UTiNb2O10 (space group Fddd) by DD-r2SCANH with spin-orbit coupling → calculated E_gap 4.4 eV
KLi3PbO4 (space group P-1) by HSE06 → calculated E_gap 3.0 eV
Bi2In4S9 (space group P-3c1) by HSE06 → calculated E_gap 2.0 eV
Pb2OSe (space group Pmmn) by r2SCAN → calculated E_gap 1.2 eV